DFT results

Calculations on CsN8Sc4YZr2 (space group No. 166) with GGA-PBEsol yield a modulus of rigidity of 107 GPa and a tensile modulus of 264 GPa. Calculations on BrI6Rb3Zr2 (space group No. 15) with r2SCAN+rVV10 yield a modulus of rigidity of 9 GPa and a tensile modulus of 23 GPa. With r²SCAN, we obtain for Au3Nb (space group No. 139) a modulus of rigidity of 48 GPa and a tensile modulus of 132 GPa. Calculations on AsGaIr2 (space group No. 31) with r2SCAN+rVV10 yield a modulus of rigidity of 53 GPa and a tensile modulus of 146 GPa. With GGA-PBEsol, we obtain for BF16Mg6Rb (space group No. 12) a modulus of rigidity of 20 GPa and a tensile modulus of 51 GPa. Calculations on SrSn2TeSe2 (space group P-3m1) with r2SCAN+rVV10 yield a modulus of rigidity of 28 GPa and a tensile modulus of 71 GPa. With r²SCAN, we obtain for F6GeHg (space group No. 148) a modulus of rigidity of 13 GPa and a tensile modulus of 35 GPa. With r2SCAN+rVV10, we obtain for Er2SrTe4 (space group No. 62) a modulus of rigidity of 23 GPa and a tensile modulus of 59 GPa. With r2SCAN+rVV10, we obtain for W3SbSe5 (space group Cm) a modulus of rigidity of 30 GPa and a tensile modulus of 77 GPa. With r²SCAN, we obtain for κ-BHf9Os4 a modulus of rigidity of 72 GPa and a tensile modulus of 191 GPa. Calculations on lutetium sulfide (space group No. 12) with r2SCAN+D4 yield a modulus of rigidity of 21 GPa and a tensile modulus of 53 GPa. Calculations on K2PdS12Si5 (space group No. 85) with r²SCAN yield a modulus of rigidity of 10 GPa and a tensile modulus of 25 GPa.